Sc2AsSe (space group P4/mmm, No. 123) by MACE-MPA-0 (machine-learned potential) -> shear modulus (Hill average) 56.41 GPa, Young's modulus (Hill average) 137.6 GPa, elastic constant C11 151.7 GPa, elastic constant C12 71.43 GPa, elastic constant C13 20.92 GPa, elastic constant C33 205.9 GPa
BaCaW2O8 (space group I-4, No. 82) by DFT-r2SCAN -> shear modulus (Hill average) 29.40 GPa, Young's modulus (Hill average) 77.54 GPa, highest zone-centre vibration of the computed cell 934.2 cm⁻¹, energy of mixing from BaWO4 and CaWO4 in the I41/a structure 35.19 meV/atom, Poisson's ratio (Hill average) 0.319, longitudinal speed of sound in a polycrystal 4.218 km/s
Ca2GeSe4 (space group Ama2, No. 40) by DFT-PBEsol -> shear modulus (Hill average) 16.18 GPa, Young's modulus (Hill average) 42.08 GPa, Poisson's ratio (Hill average) 0.300, longitudinal speed of sound in a polycrystal 3.608 km/s, transverse speed of sound in a polycrystal 1.929 km/s
Zr2PdCu3Al2 (space group P3m1, No. 156) by MACE-MPA-0 (machine-learned potential) -> shear modulus (Hill average) 58.25 GPa, Young's modulus (Hill average) 152.1 GPa, elastic constant C11 205.4 GPa, elastic constant C12 98.84 GPa, elastic constant C13 83.67 GPa, elastic constant C33 229.9 GPa
Y2ScZrP4 (space group P2/m, No. 10) by PET-OMAD-S (machine-learned potential) -> shear modulus (Hill average) 66.31 GPa, Young's modulus (Hill average) 164.1 GPa, Poisson's ratio (Hill average) 0.237, longitudinal speed of sound in a polycrystal 6.475 km/s, transverse speed of sound in a polycrystal 3.801 km/s, elastic Debye temperature 463.7 K
B2 ScCu by PET-OMAD-S (machine-learned potential) -> shear modulus (Hill average) 40.73 GPa, Young's modulus (Hill average) 106.2 GPa, elastic constant C11 126.0 GPa, elastic constant C12 72.51 GPa, elastic constant C44 53.98 GPa, highest zone-centre vibration of the computed cell 228.9 cm⁻¹
Na4Au2PSb (space group Amm2) by DFT-PBEsol -> shear modulus (Hill average) 15.99 GPa, Young's modulus (Hill average) 41.04 GPa, Poisson's ratio (Hill average) 0.283, longitudinal speed of sound in a polycrystal 3.041 km/s, transverse speed of sound in a polycrystal 1.673 km/s
Si4GeSn3 (space group Amm2, No. 38) by DFT (LDA) -> shear modulus (Hill average) 43.22 GPa, Young's modulus (Hill average) 107.2 GPa, Poisson's ratio (Hill average) 0.240, Vickers hardness (empirical estimate) 6.527 GPa, longitudinal speed of sound in a polycrystal 5.237 km/s, transverse speed of sound in a polycrystal 3.064 km/s
MgCdGe2As4 (space group I-4, No. 82) by PET-OMat-S (machine-learned potential) -> shear modulus (Hill average) 25.90 GPa, Young's modulus (Hill average) 66.27 GPa, elastic constant C11 76.28 GPa, elastic constant C12 38.61 GPa, elastic constant C13 38.40 GPa, elastic constant C33 68.09 GPa
Ca2WSeO8 (space group I-4, No. 82) by PET-OMAD-S (machine-learned potential) -> shear modulus (Hill average) 36.84 GPa, Young's modulus (Hill average) 96.50 GPa, highest zone-centre vibration of the computed cell 902.2 cm⁻¹, energy of mixing from CaWO4 and CaSeO4 in the I41/a structure -2.906 meV/atom, Poisson's ratio (Hill average) 0.310, longitudinal speed of sound in a polycrystal 5.073 km/s
MgSc2Zn (space group Fm-3m) by SevenNet-l3i5 (machine-learned potential) -> shear modulus (Hill average) 16.67 GPa, Young's modulus (Hill average) 45.40 GPa, elastic constant C11 64.94 GPa, elastic constant C12 49.78 GPa, elastic constant C44 28.03 GPa, Poisson's ratio (Hill average) 0.362
PtPbF6 (space group R-3, No. 148) by PET-OMat-S (machine-learned potential) -> shear modulus (Hill average) 9.97 GPa, Young's modulus (Hill average) 23.48 GPa, elastic constant C11 23.53 GPa, elastic constant C12 -2.68 GPa, elastic constant C13 13.06 GPa, elastic constant C33 33.87 GPa